First-principles data

Task: estimate the PBE result for Co3Ir (space group Pmm2).
Answer: electronic DOS in a window of about ±0.2 eV centered on the Fermi energy 1.118 states/eV per atom, spin polarization near the Fermi level -19.46 % and largest single-site spin moment (m_max) 1.779 μB

Task: estimate the PBE result for Ru2TiW (space group P4/mmm).
Answer: electronic DOS in a window of about ±0.2 eV centered on the Fermi energy 0.714 states/eV per atom and mean Fermi speed 4.521 10⁵ m/s

Q: What does vdW-DF-C09 give for NiPdTe4 (space group P2/m) (-1.5% biaxial strain in the (001) plane)?
A: The electronic DOS in a window of about ±0.2 eV centered on the Fermi energy is 0.492 states/eV per atom, the strain-induced change in total energy is 3.162 meV atom⁻¹ and the avg. in-plane stress (+ = tension) is -1.623 GPa.

Q: What does WC give for C2TaTi (space group Pmmn) (+4.5% shear strain between [001] and [100])?
A: The electronic DOS in a window of about ±0.2 eV centered on the Fermi energy is 0.308 states/eV per atom.

Task: estimate the PBE result for AlIn3N2Sb2 (space group Cmm2) (at 2 GPa).
Answer: electronic DOS in a window of about ±0.2 eV centered on the Fermi energy 0.270 states/eV per atom

Q: What does PBEsol give for Al5NbTi2 (space group Pmm2)?
A: The electronic DOS in a window of about ±0.2 eV centered on the Fermi energy is 0.506 states/eV per atom.

Q: What does PBEsol give for zeta′-Au5Sn (+0.75% biaxial strain in the (0001) plane)?
A: The electronic DOS in a window of about ±0.2 eV centered on the Fermi energy is 0.277 states/eV per atom.

Q: What does rev-vdW-DF2 give for SnReSe4 (space group P-6m2) (+1.6% biaxial strain in the (0001) plane)?
A: The electronic DOS in a window of about ±0.2 eV centered on the Fermi energy is 0.501 states/eV per atom, the strain-induced change in total energy is 5.123 meV atom⁻¹ and the avg. in-plane stress (+ = tension) is 2.391 GPa.